Relaxed structures from a DFT study of these cases:
- a 2-atom Co cluster on bare bixbyite In2O3(111)
- a single Co adatom on bare bixbyite In2O3(111)
- a 3-atom Co cluster on bare bixbyite In2O3(111)

They can include metastable forms and reference structures, such as a clean host or a free molecule. Learned potentials proposed many of the starting structures, and made any amorphous part.

A slab (CoIn48O72, net moment 2.6 μB), relaxed in r2SCAN+rVV10 with the first 40 atoms held:
121
Lattice="14.3236 0 0 -7.1618 12.4046 0 0 0 26.4" pbc="T T F"
O -0.072 6.263 2
O 1.769 9.211 2
O -1.705 9.331 2
O 3.417 6.01 2.369
O -3.668 6.436 2.369
O 0.243 12.359 2.369
O 10.505 0.03 2.508
O 8.788 2.981 2.468
O 1.933 3.287 2.508
O 5.347 3.3 2.468
O 7.343 6.12 2.468
O 9.04 9.083 2.508
In -0.002 8.268 2.784
In 6.966 1.944 2.857
In 9.152 5.06 2.857
In 5.36 5.396 2.857
In -1.804 5.543 2.966
In 3.259 8.071 2.966
In -1.462 11.191 2.966
In 10.611 2.016 3.105
In 3.6 2.203 3.105
In 1.517 5.307 3.093
In 7.267 8.181 3.105
In -3.327 8.433 3.093
In 1.802 11.065 3.093
In 0.326 2.225 3.333
In -5.4 11.005 3.333
In 5.067 11.574 3.333
O 1.904 0.682 3.372
O 12.776 1.308 3.372
O 6.798 10.41 3.372
O 5.116 0.781 3.595
O 11.084 4.04 3.595
O 5.277 7.579 3.595
O -0.347 4.232 3.854
O 3.665 9.989 3.854
O -3.326 10.585 3.854
O 1.596 7.308 4.069
O -1.633 7.364 4.069
O 0.03 10.133 4.069
O 7.227 2.197 4.966
O 5.452 5.051 4.961
O 8.814 5.15 4.97
O 10.517 1.833 5.244
O 3.471 2.383 5.239
O 7.48 8.204 5.237
O 1.94 4.876 5.368
O -3.912 8.282 5.37
O 1.982 11.646 5.374
O 0.3 1.994 5.488
O -5.596 11.132 5.472
O 5.281 11.673 5.472
In 2.048 0.819 5.817
In 5.351 1.283 5.755
In 12.568 1.345 5.786
In 10.529 3.993 5.761
In 5.59 7.128 5.755
In 6.849 10.214 5.825
In 0.022 4.166 5.947
In 7.157 4.134 5.971
In -3.582 10.329 5.971
In 3.574 10.337 5.982
In 1.743 6.92 6.121
In -2.045 7.44 6.112
In 0.306 10.455 6.115
In 8.719 1.144 6.194
In 3.801 4.28 6.186
In 8.957 6.977 6.175
O -0.31 6.279 6.517
O 1.873 8.998 6.5
O -1.568 9.527 6.489
O -1.896 3.402 6.563
O 5.175 9.034 6.592
O -3.25 12.37 6.588
O 6.837 0.065 6.725
O 10.862 5.87 6.749
O 3.796 6.453 6.728
O 5.52 3.109 6.993
O 8.867 3.224 7.018
O 7.087 6.065 6.993
O 1.613 0.894 7.869
O 12.581 0.945 7.889
O 7.111 10.554 7.887
O 0.358 4.096 8.127
O -3.843 10.067 8.092
O 3.477 10.683 8.118
O 3.229 4.212 8.34
O 9.154 7.512 8.317
O 9.06 0.728 8.356
In -1.288 2.857 8.643
O 1.546 6.959 8.615
O -1.919 7.57 8.571
In 2.083 9.095 8.639
In -1.766 9.664 8.62
O 0.357 10.271 8.595
In -0.342 6.081 8.666
In 10.666 6.163 8.842
In -3.834 12.219 8.843
In 7.049 0.058 8.852
In 3.694 6.249 8.86
In 5.339 9.602 8.856
In 1.865 2.702 8.985
In 8.608 9.482 8.982
In 10.995 0.162 9.084
In 8.812 2.876 9.112
In 5.151 3.205 9.089
In 7.309 6.335 9.096
In 7.17 12.353 9.188
O 6.91 2.099 9.515
O 8.947 4.991 9.527
O 5.507 5.277 9.506
O 3.813 8.239 9.457
O -1.893 11.573 9.452
O 3.682 1.802 9.589
O 6.902 8.327 9.595
O -2.019 5.151 9.789
O 0.139 1.952 9.921
O -5.448 11.326 9.956
O 5.382 11.466 9.973
O 10.532 2.093 10.165
Co 11.38 3.655 10.235

A slab (CoIn48O72, net moment 2.4 μB), relaxed in r2SCAN+rVV10 with the first 40 atoms held:
121
Lattice="14.3236 0 0 -7.1618 12.4046 0 0 0 26.4" pbc="T T F"
O -0.072 6.263 2
O 1.769 9.211 2
O -1.705 9.331 2
O 3.417 6.01 2.369
O -3.668 6.436 2.369
O 0.243 12.359 2.369
O 10.505 0.03 2.508
O 8.788 2.981 2.468
O 1.933 3.287 2.508
O 5.347 3.3 2.468
O 7.343 6.12 2.468
O 9.04 9.083 2.508
In -0.002 8.268 2.784
In 6.966 1.944 2.857
In 9.152 5.06 2.857
In 5.36 5.396 2.857
In -1.804 5.543 2.966
In 3.259 8.071 2.966
In -1.462 11.191 2.966
In 10.611 2.016 3.105
In 3.6 2.203 3.105
In 1.517 5.307 3.093
In 7.267 8.181 3.105
In -3.327 8.433 3.093
In 1.802 11.065 3.093
In 0.326 2.225 3.333
In -5.4 11.005 3.333
In 5.067 11.574 3.333
O 1.904 0.682 3.372
O 12.776 1.308 3.372
O 6.798 10.41 3.372
O 5.116 0.781 3.595
O 11.084 4.04 3.595
O 5.277 7.579 3.595
O -0.347 4.232 3.854
O 3.665 9.989 3.854
O -3.326 10.585 3.854
O 1.596 7.308 4.069
O -1.633 7.364 4.069
O 0.03 10.133 4.069
O 7.219 2.203 4.961
O 5.444 5.043 4.964
O 8.799 5.157 4.96
O 10.514 1.821 5.237
O 3.485 2.392 5.23
O 7.487 8.189 5.231
O 1.931 4.864 5.381
O -3.913 8.291 5.367
O 1.985 11.642 5.384
O 0.306 1.987 5.468
O -5.61 11.147 5.488
O 5.282 11.676 5.472
In 10.522 3.996 5.748
In 2.068 0.841 5.769
In 5.354 1.291 5.752
In 12.573 1.369 5.778
In 5.591 7.111 5.751
In 6.83 10.185 5.76
In 0.007 4.131 5.978
In 7.152 4.137 5.977
In -3.576 10.33 5.969
In 3.581 10.33 5.976
In 1.74 6.913 6.122
In -2.045 7.436 6.12
In 0.31 10.456 6.117
In 8.709 1.149 6.186
In 3.79 4.28 6.207
In 8.97 6.972 6.188
O -0.306 6.263 6.505
O 1.891 9.002 6.51
O -1.561 9.529 6.485
O -1.935 3.396 6.587
O 5.173 9.015 6.581
O -3.264 12.386 6.596
O 6.823 0.065 6.72
O 10.848 5.879 6.726
O 3.797 6.451 6.736
O 5.508 3.109 7.009
O 8.862 3.227 6.993
O 7.089 6.072 7
O 1.66 1.031 7.841
O 7.085 10.472 7.846
O 12.74 0.946 7.852
O 0.323 3.993 8.136
O -3.824 10.082 8.082
O 3.574 10.687 8.13
O 9.04 0.697 8.339
O 9.186 7.484 8.347
O 3.232 4.226 8.374
In -0.328 6.054 8.64
O 1.55 6.958 8.596
O -1.911 7.584 8.577
In 2.089 9.101 8.642
In -1.751 9.662 8.617
O 0.372 10.277 8.584
In 7.059 0.087 8.849
In -1.569 3.007 8.809
In -7.045 12.35 8.762
In -3.781 12.264 8.831
In 10.715 6.077 8.853
In 3.699 6.252 8.865
In 5.344 9.57 8.866
In 11.028 0.222 8.965
In 8.652 9.458 8.976
In 1.8 2.772 9.064
In 8.934 2.9 9.09
In 5.166 3.212 9.11
In 7.339 6.327 9.099
O 6.973 2.144 9.495
O -1.94 4.998 9.464
O 8.966 4.988 9.5
O 5.522 5.293 9.507
O 3.807 8.245 9.482
O -1.871 11.585 9.458
O 3.641 1.841 9.633
O 10.892 2.278 9.561
O 6.924 8.339 9.606
O -5.455 11.374 9.834
O -0.023 2.095 10.127
O 5.29 11.533 10.164
Co 13.324 0.658 10.808

A slab (CoIn48O72, net moment 2.9 μB), relaxed in r2SCAN+rVV10 with the first 40 atoms held:
121
Lattice="14.3236 0 0 -7.1618 12.4046 0 0 0 26.4" pbc="T T F"
O -0.072 6.263 2
O 1.769 9.211 2
O -1.705 9.331 2
O 3.417 6.01 2.369
O -3.668 6.436 2.369
O 0.243 12.359 2.369
O 10.505 0.03 2.508
O 8.788 2.981 2.468
O 1.933 3.287 2.508
O 5.347 3.3 2.468
O 7.343 6.12 2.468
O 9.04 9.083 2.508
In -0.002 8.268 2.784
In 6.966 1.944 2.857
In 9.152 5.06 2.857
In 5.36 5.396 2.857
In -1.804 5.543 2.966
In 3.259 8.071 2.966
In -1.462 11.191 2.966
In 10.611 2.016 3.105
In 3.6 2.203 3.105
In 1.517 5.307 3.093
In 7.267 8.181 3.105
In -3.327 8.433 3.093
In 1.802 11.065 3.093
In 0.326 2.225 3.333
In -5.4 11.005 3.333
In 5.067 11.574 3.333
O 1.904 0.682 3.372
O 12.776 1.308 3.372
O 6.798 10.41 3.372
O 5.116 0.781 3.595
O 11.084 4.04 3.595
O 5.277 7.579 3.595
O -0.347 4.232 3.854
O 3.665 9.989 3.854
O -3.326 10.585 3.854
O 1.596 7.308 4.069
O -1.633 7.364 4.069
O 0.03 10.133 4.069
O 7.217 2.196 4.959
O 5.45 5.046 4.96
O 8.822 5.155 4.974
O 10.512 1.839 5.243
O 3.468 2.372 5.239
O 7.475 8.194 5.238
O 1.937 4.868 5.357
O -3.909 8.29 5.36
O 1.981 11.648 5.368
O 0.299 1.987 5.472
O -5.601 11.127 5.473
O 5.276 11.682 5.471
In 2.04 0.815 5.82
In 5.341 1.278 5.757
In 12.571 1.365 5.806
In 10.537 4.018 5.781
In 5.597 7.119 5.763
In 6.84 10.215 5.826
In 0.007 4.14 5.958
In 7.144 4.134 5.97
In -3.594 10.322 5.978
In 3.578 10.331 5.973
In 1.745 6.905 6.123
In -2.006 7.454 6.084
In 0.313 10.454 6.113
In 8.714 1.148 6.169
In 3.788 4.271 6.194
In 8.955 6.976 6.173
O -0.305 6.268 6.525
O 1.87 8.994 6.493
O -1.567 9.534 6.494
O -1.929 3.413 6.584
O 5.175 9.027 6.588
O -3.255 12.359 6.601
O 6.843 0.068 6.723
O 3.804 6.445 6.726
O 10.883 5.943 6.753
O 5.51 3.097 6.998
O 8.844 3.229 6.997
O 7.09 6.04 7.027
O 1.605 0.881 7.869
O 12.645 0.971 7.883
O 7.089 10.553 7.89
O 0.354 4.014 8.079
O -3.848 10.027 8.108
O 3.484 10.691 8.093
O 3.223 4.205 8.343
O 9.081 7.501 8.312
O 9.056 0.708 8.389
O 1.576 6.944 8.585
O -1.734 7.623 8.646
In 2.089 9.094 8.626
In -1.748 9.7 8.624
O 0.37 10.29 8.584
In -0.272 5.987 8.67
In 7.029 0.043 8.849
In -1.469 2.929 8.796
In -3.494 6.494 8.819
In 3.703 6.245 8.857
In 5.33 9.607 8.866
In -3.859 12.22 8.855
In 11.03 0.201 9
In 1.801 2.698 8.982
In 8.573 9.489 8.998
In 8.785 2.796 9.055
In 5.117 3.188 9.094
In 7.322 6.296 9.148
In 7.144 12.392 9.173
O 6.871 2.053 9.501
O 5.498 5.26 9.508
O 3.808 8.243 9.461
O -1.915 11.584 9.473
O 3.63 1.804 9.6
O 10.843 2.508 9.633
O -1.841 4.86 9.648
O 6.883 8.31 9.61
O 8.78 4.777 9.85
O 0.064 1.975 9.943
O -5.478 11.338 9.956
O 5.354 11.49 9.967
Co 10.644 4.526 10.203

A slab (CoIn48O72, net moment 2.5 μB), relaxed in r2SCAN+rVV10 with the first 40 atoms held:
121
Lattice="14.3236 0 0 -7.1618 12.4046 0 0 0 26.4" pbc="T T F"
O -0.072 6.263 2
O 1.769 9.211 2
O -1.705 9.331 2
O 3.417 6.01 2.369
O -3.668 6.436 2.369
O 0.243 12.359 2.369
O 10.505 0.03 2.508
O 8.788 2.981 2.468
O 1.933 3.287 2.508
O 5.347 3.3 2.468
O 7.343 6.12 2.468
O 9.04 9.083 2.508
In -0.002 8.268 2.784
In 6.966 1.944 2.857
In 9.152 5.06 2.857
In 5.36 5.396 2.857
In -1.804 5.543 2.966
In 3.259 8.071 2.966
In -1.462 11.191 2.966
In 10.611 2.016 3.105
In 3.6 2.203 3.105
In 1.517 5.307 3.093
In 7.267 8.181 3.105
In -3.327 8.433 3.093
In 1.802 11.065 3.093
In 0.326 2.225 3.333
In -5.4 11.005 3.333
In 5.067 11.574 3.333
O 1.904 0.682 3.372
O 12.776 1.308 3.372
O 6.798 10.41 3.372
O 5.116 0.781 3.595
O 11.084 4.04 3.595
O 5.277 7.579 3.595
O -0.347 4.232 3.854
O 3.665 9.989 3.854
O -3.326 10.585 3.854
O 1.596 7.308 4.069
O -1.633 7.364 4.069
O 0.03 10.133 4.069
O 7.225 2.196 4.967
O 5.452 5.051 4.961
O 8.813 5.151 4.97
O 10.52 1.833 5.246
O 3.469 2.381 5.241
O 7.479 8.205 5.238
O 1.941 4.876 5.37
O -3.912 8.284 5.373
O 1.982 11.644 5.378
O 0.299 1.992 5.49
O -5.597 11.132 5.474
O 5.281 11.675 5.476
In 2.048 0.818 5.823
In 5.352 1.282 5.757
In 12.567 1.345 5.801
In 10.528 3.993 5.764
In 5.591 7.127 5.756
In 6.85 10.214 5.833
In 0.023 4.167 5.948
In 7.157 4.134 5.974
In -3.579 10.326 5.975
In 3.574 10.338 5.987
In 1.745 6.922 6.119
In -2.045 7.435 6.109
In 0.304 10.452 6.116
In 8.72 1.144 6.196
In 3.802 4.279 6.188
In 8.956 6.977 6.178
O -0.307 6.284 6.524
O 1.873 8.998 6.505
O -1.564 9.515 6.503
O -1.893 3.406 6.567
O 5.174 9.034 6.591
O -3.249 12.367 6.587
O 6.836 0.059 6.728
O 10.862 5.872 6.749
O 3.797 6.452 6.73
O 5.518 3.11 6.993
O 8.867 3.223 7.021
O 7.087 6.066 6.994
O 1.614 0.892 7.872
O 12.578 0.954 7.905
O 7.108 10.555 7.891
O 0.367 4.096 8.126
O -3.842 10.066 8.098
O 3.479 10.684 8.127
O 3.233 4.213 8.347
O 9.152 7.509 8.321
O 9.058 0.727 8.353
O 1.553 6.961 8.627
O -1.918 7.557 8.615
In 2.086 9.094 8.647
In -1.766 9.653 8.637
O 0.357 10.264 8.611
In -1.286 2.875 8.654
In -0.334 6.08 8.674
In 10.666 6.155 8.847
In 7.05 0.052 8.856
In 3.695 6.251 8.862
In 5.341 9.604 8.866
In -3.833 12.216 8.85
In 1.867 2.702 8.987
In 8.609 9.482 8.986
In 10.991 0.163 9.101
In 8.814 2.869 9.118
In 5.152 3.204 9.09
In 7.312 6.335 9.099
In 7.168 12.359 9.19
O 6.907 2.097 9.512
O 8.946 4.987 9.529
O 5.509 5.278 9.503
O 3.82 8.237 9.462
O -1.894 11.57 9.459
O 3.683 1.8 9.59
O 6.904 8.327 9.6
O -2.028 5.079 9.747
O 0.143 1.958 9.927
O -5.451 11.327 9.96
O 5.385 11.466 9.981
O 10.499 2.048 10.217
Co 11.353 3.605 10.25

A slab (CoIn48O72, net moment 2.1 μB), relaxed in r2SCAN+rVV10 with the first 40 atoms held:
121
Lattice="14.3236 0 0 -7.1618 12.4046 0 0 0 26.4" pbc="T T F"
O -0.072 6.263 2
O 1.769 9.211 2
O -1.705 9.331 2
O 3.417 6.01 2.369
O -3.668 6.436 2.369
O 0.243 12.359 2.369
O 10.505 0.03 2.508
O 8.788 2.981 2.468
O 1.933 3.287 2.508
O 5.347 3.3 2.468
O 7.343 6.12 2.468
O 9.04 9.083 2.508
In -0.002 8.268 2.784
In 6.966 1.944 2.857
In 9.152 5.06 2.857
In 5.36 5.396 2.857
In -1.804 5.543 2.966
In 3.259 8.071 2.966
In -1.462 11.191 2.966
In 10.611 2.016 3.105
In 3.6 2.203 3.105
In 1.517 5.307 3.093
In 7.267 8.181 3.105
In -3.327 8.433 3.093
In 1.802 11.065 3.093
In 0.326 2.225 3.333
In -5.4 11.005 3.333
In 5.067 11.574 3.333
O 1.904 0.682 3.372
O 12.776 1.308 3.372
O 6.798 10.41 3.372
O 5.116 0.781 3.595
O 11.084 4.04 3.595
O 5.277 7.579 3.595
O -0.347 4.232 3.854
O 3.665 9.989 3.854
O -3.326 10.585 3.854
O 1.596 7.308 4.069
O -1.633 7.364 4.069
O 0.03 10.133 4.069
O 7.217 2.201 4.964
O 5.443 5.047 4.966
O 8.802 5.155 4.962
O 10.516 1.819 5.238
O 3.482 2.391 5.232
O 7.487 8.192 5.232
O 1.928 4.863 5.387
O -3.914 8.294 5.372
O 1.987 11.641 5.389
O 0.305 1.985 5.469
O -5.611 11.15 5.489
O 5.283 11.676 5.473
In 2.068 0.842 5.773
In 5.354 1.292 5.754
In 12.573 1.368 5.783
In 10.522 3.995 5.75
In 5.591 7.111 5.754
In 6.832 10.185 5.765
In 0.006 4.131 5.981
In 7.152 4.137 5.978
In -3.577 10.331 5.971
In 3.582 10.331 5.979
In 1.741 6.913 6.12
In -2.045 7.436 6.119
In 0.308 10.457 6.116
In 8.709 1.149 6.187
In 3.789 4.28 6.209
In 8.97 6.971 6.188
O -0.306 6.264 6.506
O 1.889 9.003 6.509
O -1.56 9.528 6.486
O -1.934 3.396 6.588
O 5.171 9.016 6.581
O -3.263 12.384 6.595
O 6.823 0.062 6.72
O 10.851 5.88 6.724
O 3.794 6.452 6.736
O 5.506 3.111 7.008
O 8.862 3.224 6.991
O 7.093 6.073 6.998
O 1.66 1.03 7.844
O 7.082 10.472 7.85
O 12.742 0.944 7.855
O 0.324 3.995 8.142
O -3.823 10.079 8.086
O 3.57 10.689 8.136
O 9.04 0.694 8.341
O 9.189 7.486 8.348
O 3.226 4.228 8.378
In -0.328 6.054 8.642
O 1.546 6.962 8.605
O -1.91 7.585 8.585
In 2.09 9.103 8.642
In -1.752 9.662 8.62
O 0.372 10.274 8.592
In -1.569 3.007 8.812
In -7.042 12.348 8.763
In -3.781 12.263 8.834
In 7.059 0.087 8.851
In 10.714 6.077 8.853
In 3.699 6.254 8.866
In 5.344 9.573 8.874
In 11.027 0.224 8.971
In 8.65 9.456 8.979
In 1.801 2.771 9.067
In 8.931 2.9 9.09
In 5.165 3.214 9.111
In 7.34 6.326 9.099
O 6.969 2.144 9.497
O -1.94 4.998 9.46
O 8.968 4.987 9.501
O 5.521 5.297 9.505
O 3.806 8.246 9.479
O -1.871 11.585 9.455
O 3.641 1.84 9.632
O 10.892 2.282 9.556
O 6.922 8.338 9.606
O -5.454 11.37 9.834
O -0.022 2.098 10.131
O 5.28 11.531 10.167
Co 13.322 0.657 10.799

A slab (CoIn48O72, net moment 2.4 μB), relaxed in PBEsol with the first 40 atoms held:
121
Lattice="14.3236 0 0 -7.1618 12.4046 0 0 0 26.4" pbc="T T F"
O -0.072 6.263 2
O 1.769 9.211 2
O -1.705 9.331 2
O 3.417 6.01 2.369
O -3.668 6.436 2.369
O 0.243 12.359 2.369
O 10.505 0.03 2.508
O 8.788 2.981 2.468
O 1.933 3.287 2.508
O 5.347 3.3 2.468
O 7.343 6.12 2.468
O 9.04 9.083 2.508
In -0.002 8.268 2.784
In 6.966 1.944 2.857
In 9.152 5.06 2.857
In 5.36 5.396 2.857
In -1.804 5.543 2.966
In 3.259 8.071 2.966
In -1.462 11.191 2.966
In 10.611 2.016 3.105
In 3.6 2.203 3.105
In 1.517 5.307 3.093
In 7.267 8.181 3.105
In -3.327 8.433 3.093
In 1.802 11.065 3.093
In 0.326 2.225 3.333
In -5.4 11.005 3.333
In 5.067 11.574 3.333
O 1.904 0.682 3.372
O 12.776 1.308 3.372
O 6.798 10.41 3.372
O 5.116 0.781 3.595
O 11.084 4.04 3.595
O 5.277 7.579 3.595
O -0.347 4.232 3.854
O 3.665 9.989 3.854
O -3.326 10.585 3.854
O 1.596 7.308 4.069
O -1.633 7.364 4.069
O 0.03 10.133 4.069
O 7.223 2.193 4.978
O 5.448 5.055 4.972
O 8.818 5.153 4.982
O 3.475 2.38 5.247
O 7.475 8.204 5.244
O 10.519 1.837 5.253
O 1.936 4.878 5.384
O -3.913 8.282 5.385
O 1.982 11.646 5.398
O 0.303 1.992 5.495
O -5.594 11.132 5.481
O 5.281 11.672 5.479
In 2.053 0.819 5.837
In 5.356 1.284 5.766
In 12.569 1.343 5.806
In 10.528 3.993 5.774
In 5.587 7.127 5.763
In 6.852 10.214 5.847
In 7.155 4.137 5.986
In 0.021 4.163 5.961
In -3.579 10.325 5.989
In 3.575 10.335 5.997
In 1.745 6.923 6.128
In -2.053 7.428 6.116
In 0.3 10.456 6.127
In 8.723 1.149 6.223
In 3.8 4.278 6.209
In 8.95 6.979 6.203
O -0.311 6.286 6.542
O 1.869 9 6.527
O -1.562 9.503 6.529
O -1.89 3.399 6.573
O 5.176 9.035 6.608
O -3.243 12.365 6.601
O 6.849 0.068 6.764
O 10.858 5.871 6.779
O 3.792 6.45 6.754
O 5.517 3.113 7.014
O 8.864 3.224 7.036
O 7.081 6.071 7.014
O 1.628 0.891 7.896
O 12.592 0.938 7.915
O 7.108 10.549 7.917
O -3.837 10.071 8.124
O 3.483 10.681 8.146
O 0.352 4.103 8.159
O 9.078 0.757 8.414
O 3.231 4.207 8.375
O 9.142 7.509 8.352
O 0.356 10.271 8.645
In -1.287 2.859 8.678
In -0.343 6.084 8.691
O 1.544 6.964 8.665
O -1.933 7.539 8.668
In 2.081 9.095 8.672
In -1.763 9.647 8.666
In 7.05 0.061 8.896
In 10.642 6.131 8.883
In 3.684 6.253 8.892
In 5.338 9.603 8.894
In -3.824 12.217 8.881
In 1.87 2.696 9.024
In 8.61 9.483 9.021
In 11.008 0.158 9.114
In 8.825 2.901 9.144
In 5.154 3.208 9.119
In 7.285 6.351 9.13
In 7.177 12.354 9.22
O 5.488 5.285 9.547
O 3.809 8.241 9.508
O -1.889 11.563 9.512
O 3.687 1.801 9.645
O 6.921 2.11 9.552
O 8.898 5.011 9.579
O 6.901 8.342 9.657
O -2.027 5.091 9.862
O 0.148 1.952 9.963
O -5.444 11.326 10.002
O 5.386 11.47 10.022
Co 11.333 3.644 10.185
O 10.582 2.091 10.268

A slab (CoIn48O72, net moment 2.4 μB), relaxed in rev-vdW-DF2 with the first 40 atoms held:
121
Lattice="14.3236 0 0 -7.1618 12.4046 0 0 0 26.4" pbc="T T F"
O -0.072 6.263 2
O 1.769 9.211 2
O -1.705 9.331 2
O 3.417 6.01 2.369
O -3.668 6.436 2.369
O 0.243 12.359 2.369
O 10.505 0.03 2.508
O 8.788 2.981 2.468
O 1.933 3.287 2.508
O 5.347 3.3 2.468
O 7.343 6.12 2.468
O 9.04 9.083 2.508
In -0.002 8.268 2.784
In 6.966 1.944 2.857
In 9.152 5.06 2.857
In 5.36 5.396 2.857
In -1.804 5.543 2.966
In 3.259 8.071 2.966
In -1.462 11.191 2.966
In 10.611 2.016 3.105
In 3.6 2.203 3.105
In 1.517 5.307 3.093
In 7.267 8.181 3.105
In -3.327 8.433 3.093
In 1.802 11.065 3.093
In 0.326 2.225 3.333
In -5.4 11.005 3.333
In 5.067 11.574 3.333
O 1.904 0.682 3.372
O 12.776 1.308 3.372
O 6.798 10.41 3.372
O 5.116 0.781 3.595
O 11.084 4.04 3.595
O 5.277 7.579 3.595
O -0.347 4.232 3.854
O 3.665 9.989 3.854
O -3.326 10.585 3.854
O 1.596 7.308 4.069
O -1.633 7.364 4.069
O 0.03 10.133 4.069
O 7.231 2.191 5
O 5.442 5.051 4.993
O 8.816 5.16 5.003
O 10.518 1.837 5.271
O 3.475 2.379 5.266
O 7.475 8.204 5.264
O 1.938 4.877 5.404
O -3.913 8.282 5.409
O 1.984 11.646 5.42
O 0.296 1.991 5.52
O -5.593 11.14 5.506
O 5.287 11.665 5.504
In 5.362 1.279 5.796
In 10.528 4.002 5.801
In 5.58 7.125 5.792
In 2.046 0.829 5.899
In 12.563 1.333 5.862
In 6.864 10.214 5.909
In 7.154 4.136 6.03
In 0.016 4.165 5.988
In -3.576 10.329 6.021
In 3.576 10.331 6.03
In 1.75 6.932 6.142
In -2.045 7.421 6.131
In 0.291 10.455 6.142
In 8.732 1.149 6.271
In 3.796 4.27 6.257
In 8.946 6.986 6.252
O -1.897 3.403 6.622
O -0.302 6.296 6.597
O 1.859 9.001 6.584
O -1.559 9.496 6.586
O 5.177 9.03 6.657
O -3.239 12.37 6.651
O 6.85 0.062 6.825
O 10.863 5.874 6.839
O 3.787 6.451 6.814
O 5.522 3.103 7.08
O 8.87 3.234 7.099
O 7.07 6.071 7.078
O 1.618 0.905 7.971
O 12.579 0.931 7.987
O 7.115 10.551 7.993
O 0.344 4.096 8.205
O -3.842 10.081 8.175
O 3.493 10.68 8.198
O 3.227 4.201 8.427
O 9.141 7.514 8.406
O 9.087 0.761 8.469
In -1.312 2.868 8.746
O 0.354 10.27 8.743
In -0.334 6.082 8.777
O 1.546 6.965 8.767
O -1.93 7.536 8.767
In 2.08 9.101 8.758
In -1.768 9.642 8.751
In 7.061 0.052 8.979
In 10.651 6.141 8.965
In 3.672 6.248 8.975
In 5.344 9.598 8.978
In -3.825 12.226 8.964
In 1.858 2.713 9.125
In 8.624 9.481 9.119
In 10.997 0.146 9.217
In 8.835 2.903 9.226
In 5.156 3.199 9.203
In 7.28 6.35 9.213
In 7.174 12.359 9.323
O 6.928 2.104 9.644
O 5.482 5.28 9.638
O 3.815 8.243 9.604
O -1.895 11.567 9.604
O 8.905 5.017 9.665
O 3.677 1.807 9.761
O 6.908 8.343 9.774
O -2.026 5.069 9.947
O 0.125 1.968 10.066
O -5.438 11.33 10.112
O 5.384 11.461 10.133
Co 11.34 3.611 10.336
O 10.556 2.058 10.405

A slab (Co2In48O72, net moment 4 μB), relaxed in r2SCAN+rVV10 with the first 40 atoms held:
122
Lattice="14.3236 0 0 -7.1618 12.4046 0 0 0 26.4" pbc="T T F"
O -0.072 6.263 2
O 1.769 9.211 2
O -1.705 9.331 2
O 3.417 6.01 2.369
O -3.668 6.436 2.369
O 0.243 12.359 2.369
O 10.505 0.03 2.508
O 8.788 2.981 2.468
O 1.933 3.287 2.508
O 5.347 3.3 2.468
O 7.343 6.12 2.468
O 9.04 9.083 2.508
In -0.002 8.268 2.784
In 6.966 1.944 2.857
In 9.152 5.06 2.857
In 5.36 5.396 2.857
In -1.804 5.543 2.966
In 3.259 8.071 2.966
In -1.462 11.191 2.966
In 10.611 2.016 3.105
In 3.6 2.203 3.105
In 1.517 5.307 3.093
In 7.267 8.181 3.105
In -3.327 8.433 3.093
In 1.802 11.065 3.093
In 0.326 2.225 3.333
In -5.4 11.005 3.333
In 5.067 11.574 3.333
O 1.904 0.682 3.372
O 12.776 1.308 3.372
O 6.798 10.41 3.372
O 5.116 0.781 3.595
O 11.084 4.04 3.595
O 5.277 7.579 3.595
O -0.347 4.232 3.854
O 3.665 9.989 3.854
O -3.326 10.585 3.854
O 1.596 7.308 4.069
O -1.633 7.364 4.069
O 0.03 10.133 4.069
O 7.239 2.196 4.96
O 5.443 5.067 4.987
O 8.806 5.162 4.963
O 3.474 2.374 5.239
O 7.458 8.183 5.249
O 10.505 1.833 5.253
O -3.922 8.291 5.341
O 1.961 4.868 5.367
O 1.972 11.658 5.372
O 0.307 1.99 5.466
O -5.609 11.132 5.459
O 5.273 11.686 5.465
In 5.354 1.248 5.738
In 2.042 0.817 5.841
In 12.574 1.375 5.827
In 10.528 3.996 5.769
In 5.574 7.116 5.794
In 6.836 10.219 5.793
In 0.025 4.133 5.97
In 7.165 4.122 5.969
In -3.594 10.331 5.965
In 3.552 10.359 5.955
In 1.763 6.912 6.089
In -2.03 7.444 6.099
In 0.297 10.442 6.128
In 8.702 1.152 6.249
In 3.806 4.245 6.241
In 8.971 6.988 6.172
O -0.27 6.295 6.498
O 1.882 8.976 6.512
O -1.591 9.514 6.486
O -1.92 3.435 6.587
O 5.146 9.045 6.565
O -3.261 12.362 6.592
O 6.826 0.024 6.683
O 10.854 5.918 6.708
O 3.778 6.426 6.81
O 5.549 3.062 6.985
O 8.864 3.265 7.036
O 7.104 6.043 7.029
O 1.593 0.868 7.882
O 12.688 0.979 7.872
O 7.09 10.537 7.852
O 0.429 4.042 8.075
O -3.909 10.045 8.053
O 3.417 10.761 8.073
O 8.951 0.836 8.45
O 3.35 4.109 8.385
O 9.133 7.534 8.364
O 0.322 10.277 8.544
In -0.284 6.018 8.627
O -1.881 7.563 8.56
In 2.077 9.149 8.648
In -1.808 9.624 8.625
O 1.505 7.025 8.729
In -3.458 6.143 8.83
In 5.275 9.765 8.758
In 6.884 0.064 8.868
In -1.503 2.977 8.859
In 3.436 6.164 8.921
In -3.909 12.142 8.896
In 10.993 0.281 8.997
In 5.239 2.613 9.044
In 1.804 2.688 9.006
In 8.572 9.507 8.975
In 7.611 6.2 9.077
In 14.277 0.027 9.172
In 9.033 2.975 9.16
O 3.873 8.262 9.424
O -1.84 4.981 9.47
O 9.298 5.042 9.521
O 10.945 2.306 9.63
O -2.022 11.414 9.565
O 3.521 1.676 9.716
O 6.802 8.546 9.8
O 5.32 11.532 9.934
O 0.049 2.016 9.951
O 7.098 3.342 10.042
O -5.558 11.314 9.974
Co 5.659 7.274 10.354
Co 6.051 4.718 10.454
O 4.603 5.806 10.654
